Task: estimate the B2GP-PLYP-D3(BJ)//ωB97X-D3(BJ) result for the gas-phase DEA reaction Zr(GeH3)Cl3 + e⁻ → Zr(GeH3)Cl2 + Cl⁻ (remark: not checked against measurements).
Answer: 0 K thermochemical threshold energy 1.66 eV

Q: What does transition-state theory on r²SCAN+rVV10 give for the reaction Si3H8(g) → Si2H5* + SiH3* (dissociative adsorption; Si2H5 goes to the Si atom and SiH3 to the Ge atom) at neighbouring atoms of two dimers in one row (bare Si and bare Ge) on otherwise H-covered Si(001)-2×1 (2.36 nm² cell) (remark: this method missed its lab check on barriers; a lower path may exist)?
A: The log10 of the gas-surface reaction rate in s⁻¹ per free site at a reactant gas pressure of 1 Torr and 400 °C is 2.2, the log10 of the gas-surface reaction rate in s⁻¹ per free site at a reactant gas pressure of 1 Torr and 600 °C is 1.8, the log10 of the gas-surface reaction rate in s⁻¹ per free site at a reactant gas pressure of 1 Torr and 800 °C is 1.6, the log10 of the gas-surface reaction rate in s⁻¹ per free site at a reactant gas pressure of 1 Torr and 1000 °C is 1.5, the log10(k/s⁻¹) from the adsorbed state at 400 °C is 9.7 and the log10(k/s⁻¹) from the adsorbed state at 600 °C is 10.2.

Q: What does DFT (r2SCAN) give for an O atom (bonded to 4 In; 2.60 Å from the defect) at an O vacancy holding one H (charge +1; as H on metal; the missing O was bonded to 4 In; nearest metals In at 2.2 Å, In at 2.2 Å, In at 2.5 Å, In at 3.1 Å and Zn at 3.4 Å) in amorphous In-Ga-Zn oxide (In:Ga:Zn = 10:1:1) (remark: not checked against measurements; a learned potential made the glass; without the cell's charged background, about 0.2 eV higher per unit of positive charge; with the core hole its sign may differ)?
A: The initial-state contribution to the O 1s binding energy shift from the average over O atoms in the defect-free film is 0.34 eV and the initial-state oxygen 1s core-electron binding energy minus that of the same atom without the defect is 0.16 eV.

Task: estimate the DFT (r2SCAN) result for a Zn atom (bonded to 4 O at 1.88 to 2.05 Å) in amorphous oxide with a metal composition of In:Ga:Zn = 5:1:6 (defect-free, quenched sample 1) (remark: such values missed their lab check; a learned potential made the glass; the sign means little, as η is near 1).
Answer: C_Q(⁶⁷Zn) 22.4 MHz and EFG tensor asymmetry 0.99

Q: What does transition-state theory on optB88-vdW//r²SCAN+rVV10 give for the reaction [C4H7O]* + MoCl5 → Cl* + [C4H7O]MoCl4* at a full inhibitor layer of butanal (bound by butanal → C4H7O* + ½ H2; 5.6 per nm²) on TiN(100) (clean surface) (1.78 nm² cell, gas at 10 Pa) (remark: not checked against measurements; each molecule is taken to wait as the bound ion; from a constrained structure, not a true saddle; other bonds change too; the adsorbed precursor is ionized, so this holds only at about one per cell; the top may be a constrained point on the way into the layer; with estimated vibrations)?
A: The log10 of net reaction events per site per second at 250 °C, disregarding competing reactions is -4.1, the log10 of net reaction events per site per second at 400 °C, disregarding competing reactions is -3.3 and the log10 of net reaction events per site per second at 550 °C, disregarding competing reactions is -2.8.

Task: estimate the transition-state theory on optB88-vdW//r²SCAN+rVV10 result for (cyclopentadienyl)tris(dimethylamido)hafnium adsorbed on a full inhibitor layer of (dimethylamino)trimethylsilane (bound by SiMe3(NMe2) + H* → SiC3H9* + C2H7N; 2.8 per nm²) on OH-terminated amorphous SiO2 (4.1 OH nm⁻²) (1.45 nm² cell) (remark: not checked against measurements; one patch of a glass that a learned potential made; the slab has a lower form; with estimated vibrations).
Answer: decadic logarithm of the molecular desorption rate constant in s⁻¹ at 150 °C 9.4, decadic logarithm of the molecular desorption rate constant in s⁻¹ at 250 °C 11.3 and decadic logarithm of the molecular desorption rate constant in s⁻¹ at 350 °C 12.5

Task: estimate the r²SCAN+rVV10 result for a perovskite (CaTiO3)_8 cell with 1 H inserted interstitially and Y occupying 1 of the Ti positions (lowest arrangement found, stress-free, space group P1) (remark: not checked against measurements).
Answer: largest O displacement magnitude u_max from ideal positions 0.77 Å, mean bond distance around H 0.994 Å, shortest bond distance involving hydrogen 0.994 Å and effective coordination number of H 1

Q: What does DFT (r2SCAN) give for W at the Σ19 (116)[1-10] symmetric tilt grain boundary in bcc Mo (substituting for Mo 3.1 Å from the boundary plane, one solute atom per 0.61 nm²) (remark: this method missed its lab check)?
A: The segregation energy from substitutional solution in bulk molybdenum (negative when the solute is bound) is 0.02 eV.

Q: What does DFT (r2SCAN) give for a Si_Ga center in gallium monophosphide (in its lowest form at each charge) (remark: not checked against measurements)?
A: The elastic dipole P at charge +1, Fermi level at the valence band maximum, with Pij = P δij (positive for expansion of the host) is -1.4 eV.

Task: estimate the DFT (r2SCAN) result for LaMgCu2 (P63/mmc) (r2SCAN structure).
Answer: Sharvin conductance per unit area through the (0001) plane 0.372 ×10¹⁵ S/m², Sharvin conductance per unit area through the (10-10) plane 0.651 ×10¹⁵ S/m², Sharvin conductance per unit area through the (11-20) plane 0.654 ×10¹⁵ S/m² and Sharvin conductance per unit area through the (10-11) plane 0.625 ×10¹⁵ S/m²

Task: estimate the r²SCAN+rVV10 on rev-vdW-DF2 geometries result for an ordered monolayer of the thiol C4H10S (R-SH → RS* + H*, R = butyl, H* on a surface anion) on adsorbate-free Cu2O(111) (remark: this kind of calculation missed its lab check; a non-stoichiometric surface may be more stable; at one density or more, the molecules pull a cation off the surface, and may etch it; at one density or more, includes a rearrangement of the surface).
Answer: surface coverage giving the lowest energy per molecule, out of 3.23 and 4.84 3.23 molecules/nm²

Q: What does DFT (r2SCAN) give for oxygen interstitial in an amorphous HfO2 capacitor stack with TiN(001) electrodes and 5.2 additional O atoms per nm² (4.3 Å from the electrode's outer plane at interface 1, in the amorphous HfO2, 8.6×10¹³ per cm²) (remark: one site in one model)?
A: The electrons donated by the defect to the electrode (Bader) is -0.67, the Bader charge on O is -1.23 e and the nearest-neighbor distance of the O atom, to Hf is 1.88 Å.

Task: estimate the PBEsol ΔSCF on r²SCAN+rVV10 geometries result for a Cl atom (in Cl3Hf; bonded to Hf, and to Zr of the surface; accepting an H bond from O) of the adsorbed product of the step O-H* + HfCl4 → O-HfCl3* + HCl on surface-hydroxylated m-ZrO2(-111) (4.5 OH_br/nm²) (coverage 0.75 per nm²) (remark: not checked against measurements; the product may have lower forms).
Answer: Cl 2p3/2 binding energy shift relative to Cl bonded to Hf in gas-phase HfCl4 -2.65 eV

Q: What does r²SCAN+rVV10 give for a single Ir adatom at a B-type step on Ir(111) with Cu in every other edge site (remark: the adatom is metastable, as it's lower once it enters or rearranges the surface; the added element's arrangement is assumed)?
A: The d(Ir)_min at the bottom of the step is 2.49 Å, the q_Bader at the step foot is -0.11 e and the Hirshfeld local magnetic moment magnitude at the bottom of the step is 0.49 Bohr magnetons.

Q: What does r²SCAN+rVV10//rev-vdW-DF2 give for CF3 on Rh(111) with 4.0 preadsorbed I atoms per nm² (1.01 nm² cell) (remark: the same calculation in rev-vdW-DF2 missed its lab check on clean surfaces; the slab's lower magnetic state isn't used)?
A: The formation energy relative to HF(g), CH4(g) and H2(g) is 1.98 eV and the shift in adsorption energy vs. the clean surface (positive if weaker) is -0.02 eV.

Q: What does r²SCAN + Boltzmann transport with a constant mean free path give for SrPdIn4 (Cmcm) (r2SCAN structure, axes a < c < b) (remark: not checked against measurements)?
A: The transverse orbital magnetoresistance ratio averaged over three axes for field times mean free path of 100 T nm is 3.8 %, the transverse orbital magnetoresistance ratio averaged over three axes for field times mean free path of 1000 T nm is 72 %, the orbital Δρ/ρ (B ∥ I, three-axis average, Bℓ = 100 T nm) is 1.5 % and the orbital Δρ/ρ (B ∥ I, three-axis average, Bℓ = 1000 T nm) is 22 %.

Q: What does LAK on r²SCAN geometries give for an O atom (bonded to 3 Ga at 1.84 to 2.00 Å) in non-crystalline Ga2O3 (defect-free, quenched sample 4) (remark: such values missed their lab check; a learned potential made the glass)?
A: The ¹⁷O QCC (C_Q) is 5.04 MHz.

Task: estimate the r²SCAN-D4//ωB97X-D3(BJ) result for gaseous iPrCpH (name: 1-isopropylcyclopentadiene).
Answer: adiabatic IP 7.55 eV

Task: estimate the rev-vdW-DF2 result for WF adsorbed on Si-terminated tetragonal WSi2(112) (remark: this method missed its lab check).
Answer: energy of formation from W(s), HF(g) and H2(g) -0.80 eV

Task: estimate the scalar-relativistic PBE0 result for a pair of neutral He and Hg atoms in vacuum (lowest electronic state found, spin-unrestricted) (remark: unlike r2SCAN's).
Answer: number of spin-up minus spin-down electrons with the atoms 0.4 Å apart 0.00

Task: estimate the DD-RSH-CAM result for a Br_O center in monoclinic hafnium(IV) oxide (P21/c) (on the 4e site with 3 Hf + 1 O neighbours at a mean 2.19 Å) (remark: a lower state may be missing; a further charge may be stable; this method missed its lab check).
Answer: maximum stable charge state 1 e and minimum stable charge q_min -1 e

Task: estimate the r²SCAN ΔSCF result for the Cl_O–F_O complex in alpha-aluminum(III) oxide (charge 0, atom: F with 2 Al at 1.75 to 1.88 Å and 2 O at 2.28 Å, part of the defect) (remark: such values missed their lab check, which had only other elements).
Answer: F 1s core-level shift with respect to F_O in the +1 charge state -2.80 eV, initial-state contribution to the F 1s core-level shift relative to substitutional F on the O site in charge state +1 -2.70 eV and final-state contribution to the F 1s core-level shift relative to F on the O site in charge state +1 -0.10 eV

Q: What does ωB97M-V//ωB97X-D3(BJ) give for gaseous C7H7O (SMILES [CH2]Oc1ccccc1) (remark: not checked against measurements)?
A: The AEA is 0.54 eV.

Task: estimate the ωB97M-V//ωB97X-D3(BJ) result for gaseous SeHEt (name: ethylhydridoselenium).
Answer: proportion of Se 4p character in the vertically ionised molecular orbital 95 % and RMS radius of the vertically ionized orbital 1.5 Å